## melt-quenched amorphous InGaZnO4 (quench rate 3 K/ps), O atom (bonded to 3 In and 1 Ga; 2.88 Å from the defect) at an O vacancy holding one H (charge -1; as H on metal; the missing O was bonded to 3 Ga; nearest metals Ga at 1.9 Å, Ga at 2.4 Å, Ga at 2.5 Å, Ga at 2.7 Å and Zn at 3.4 Å)
r2SCAN results
remark: such values missed their lab check; a learned potential made the glass; it may ionize in a larger cell; metals trap two of the electrons, and in HSE06 such forms are almost never as stable as charge +1
¹⁷O C_Q: 2.26 MHz
asymmetry η_Q of the quadrupole coupling tensor: 0.40

## amorphous In-Ga-Zn-O (In:Ga:Zn = 5:1:3), O atom (bonded to 2 In and 1 Ga at 1.90 to 2.14 Å), defect-free, quenched sample 3
r2SCAN results
remark: such values missed their lab check; a learned potential made the glass
¹⁷O C_Q: -3.90 MHz
asymmetry η_Q of the quadrupole coupling tensor: 0.86